DFT results

With transition-state theory with Eckart tunneling on r²SCAN-D4//ωB97X-D3(BJ), we obtain for the vapor-phase abstraction reaction of Ga(CH$_3$)$_3$ with hydrogen atoms producing Ga(CH$_2$)(CH$_3$)$_2$ and H$_2$ a log10 k at 100 °C (high-pressure limit, k in cm³ molecule⁻¹ s⁻¹) of -10.8, a log10 k at 200 °C (high-pressure limit, k in cm³ molecule⁻¹ s⁻¹) of -10.7, a log10 k at 300 °C (high-pressure limit, k in cm³ molecule⁻¹ s⁻¹) of -10.6 and a log10 k at 400 °C (high-pressure limit, k in cm³ molecule⁻¹ s⁻¹) of -10.5. With transition-state theory with Eckart tunneling on ωB97M-V//ωB97X-D3(BJ), we obtain for the gas-phase abstraction Ir(acac)(cod) + OH → Ir(cyclo[CH2CH2CHCHCH2CHCHCH])(acac) + H2O (acac: acetylacetonate, cod: 1,5-cyclooctadiene) (remark: not checked against measurements; overstated, as the saddle lies below the reactants) a log10 k at 100 °C (high-pressure limit, k in cm³ molecule⁻¹ s⁻¹) of -11.2, a log10 k at 200 °C (high-pressure limit, k in cm³ molecule⁻¹ s⁻¹) of -11.6, a log10 k at 300 °C (high-pressure limit, k in cm³ molecule⁻¹ s⁻¹) of -11.8 and a log10 k at 400 °C (high-pressure limit, k in cm³ molecule⁻¹ s⁻¹) of -11.9. With transition-state theory with Eckart tunneling on r²SCAN-D4//ωB97X-D3(BJ), we obtain for the gas-phase formation of W(HCOO)Cl$_4$ and HCl from WCl$_5$ and HCOOH by protonolysis (remark: the same calculation in ωB97M-V missed its lab check on rates; strong spin-orbit coupling is left out) a log10 k at 100 °C (high-pressure limit, k in cm³ molecule⁻¹ s⁻¹) of -14.7, a log10 k at 200 °C (high-pressure limit, k in cm³ molecule⁻¹ s⁻¹) of -14.4, a log10 k at 300 °C (high-pressure limit, k in cm³ molecule⁻¹ s⁻¹) of -14.2 and a log10 k at 400 °C (high-pressure limit, k in cm³ molecule⁻¹ s⁻¹) of -14.1. With transition-state theory with Eckart tunneling on PBE0-D3(BJ)//ωB97X-D3(BJ), we obtain for the homogeneous gas-phase silylation step GeCl$_4$ + SiHCl$_3$ → GeCl$_3$SiCl$_3$ + HCl (remark: not checked against measurements) a log10 k at 100 °C (high-pressure limit, k in cm³ molecule⁻¹ s⁻¹) of -47.6, a log10 k at 200 °C (high-pressure limit, k in cm³ molecule⁻¹ s⁻¹) of -40.7, a log10 k at 300 °C (high-pressure limit, k in cm³ molecule⁻¹ s⁻¹) of -36.1 and a log10 k at 400 °C (high-pressure limit, k in cm³ molecule⁻¹ s⁻¹) of -32.8.